Calculated properties

SrSeO4 (001) surface (P21/c); r2SCAN+rVV10; surface energy per unit area: 0.6 J/m2
HfS2Br2 (C2/m); r2SCAN+D4; formation enthalpy: -1.3 eV per atom
CuAl2Se3I (P1); HSE06 hybrid DFT; volume per atom: 26 Å3/atom
Hf5ScN6 (C2/m); r2SCAN meta-GGA; Drude plasma frequency calculated with r2SCAN: 7.52 eV; 300 K resistivity of 8-nm-wide square nanowires calculated with the r²SCAN functional: 27.2 μΩ·cm; electrical resistivity due to phonon scattering at 77 K, calculated with Ziman's formula and the r2SCAN functional: 1.88 μΩ·cm; τ_Drude (300 K, r2SCAN): 5.4 fs; phonon-limited temperature coefficient of resistivity α (300 K): 0.423 % per K; maximum-to-minimum directional resistivity ratio from the r²SCAN functional: 1.21
GaSbO4 (Cmmm); HSE06 hybrid DFT; calculated band-gap energy: 3.0 eV
Gd5Y3O12 (I212121), (001) surface; r2SCAN meta-GGA; surface energy per unit area: 2.1 J/m2
SbAs3Se6 (P-1), temperature: 300; Boltzmann equation in r2SCAN+rVV10; isotropically averaged lattice contribution to the thermal conductivity at 300 K (vdW-corrected r2SCAN): 1.66 W/(m K); lattice contribution to the thermal conductivity along the least conducting axis at 300 K, calculated by solving the BTE with the r²SCAN functional: 0.67 W/(m K); max-to-min anisotropy ratio of the phonon thermal conductivity at 300 K from r²SCAN BTE calculations: 4.05; average frequency-normalised phonon linewidth at 300 K (Boltzmann transport, r2SCAN): 1.26 %; proportion of κL due to wave-like phonon tunnelling at 300 K (Boltzmann equation, r2SCAN): 5.46 %
Sr3SiO5 (I4/mcm), (112) surface; r2SCAN meta-GGA; surface energy per unit area: 1.1 J/m2
In2CuAsTe2 (I-4m2), temperature: 300; Boltzmann equation in r2SCAN+rVV10; isotropically averaged lattice contribution to the thermal conductivity at 300 K (vdW-corrected r2SCAN): 8.7 W/(m K); lattice contribution to the thermal conductivity along the least conducting axis at 300 K, calculated by solving the BTE with the r²SCAN functional: 6.62 W/(m K); max-to-min anisotropy ratio of the phonon thermal conductivity at 300 K from r²SCAN BTE calculations: 1.47; average frequency-normalised phonon linewidth at 300 K (Boltzmann transport, r2SCAN): 1.38 %; proportion of κL due to wave-like phonon tunnelling at 300 K (Boltzmann equation, r2SCAN): 0.89 %
ZnRhBa2 (P63/mmc); r2SCAN meta-GGA; minimum over directions of the phonon-limited resistivity ρ at 300 K (r2SCAN, with SOC correction if any): 51.57 μΩ·cm
In9Ag4Y11 (120) surface (Cmmm); r2SCAN meta-GGA; surface energy per unit area: 1.1 J/m2
Cu3BaAs2 (C2/m); r2SCAN meta-GGA; formation enthalpy: -0.5 eV per atom
SnDy4Te3 (R-3m); r2SCAN+rVV10 (remark: 4f moments left out); net magnetization: 0.0 Bohr magnetons per atom
Fe5Co (Cmmm), (130) surface; r2SCAN meta-GGA; surface energy per unit area: 2.6 J/m2
Na2MgSnS4 (P2/m); r2SCAN+rVV10; volume per atom: 20 Å3/atom
baddeleyite-type NbON (P21/c); the Bethe-Salpeter equation for an X-ray absorption spectrum (on r2SCAN's bands); σ_abs at the first N K-edge XAS peak (BSE): 1.63 Mb
Ti3NiZnMgO9 (P3); r2SCAN+U; density ρ: 4.71 g/cm³; E_hull (compound itself excluded from the hull): 12 meV per atom
CdSiSb2 (I-42d); AMSET without the carriers' screening of phonons (r2SCAN's bands fitted to HSE06's, with spin-orbit coupling); Fröhlich scattering fraction for holes in the impurity-free crystal at 600 K: 86 %; AMSET p-type PF_best/PF_worst at 600 K and the optimal doping for the best axis: 1.2; (S²σ)_max for hole doping along the highest-PF axis (AMSET, T = 600 K): 39.9 μW/(cm K²); AMSET electrical conductivity at 600 K for a hole concentration of 10¹⁹ cm⁻³: 269 S/cm; μh (p = 10¹⁹ cm⁻³, 600 K, AMSET): 168 cm² V⁻¹ s⁻¹
orthorhombic perovskite ZrSrO3 (Pnma); r2SCANh (remark: without LO-TO splitting); top zone-centre optical mode: 800 cm-1
AcRh2Sn2 (P4/nmm), (201) surface; r2SCAN meta-GGA; vacuum work function: 3.6 eV
In2AuDy (Cmcm); r2SCAN meta-GGA; shear modulus: 33 GPa; Young's modulus (Y): 88 GPa
Al2SrS4 (Fddd); r2SCANh; net magnetization: 0.0 Bohr magnetons per atom
ZnInGaTe4 (I-4); AMSET without the carriers' screening of phonons (r2SCAN's bands fitted to HSE06's, with spin-orbit coupling); electron mobility at 300 K (AMSET): 162 cm² V⁻¹ s⁻¹; (S²σ)_max (n-type, T = 300 K, AMSET): 15.9 μW/(cm K²); Seebeck coefficient calculated with AMSET at 300 K and an electron concentration of 10¹⁹ cm⁻³: -267 μV K⁻¹; maximum n-type thermoelectric figure of merit at 300 K for an assumed κL: 0.37; electron drift mobility along the second-best axis at T = 300 K from AMSET: 181 cm² V⁻¹ s⁻¹; electron POP scattering rate at 300 K (undoped crystal): 29.1 per ps
BiNaTe2 (R-3m); r2SCAN meta-GGA; shear modulus: 18 GPa; Young's modulus (Y): 45 GPa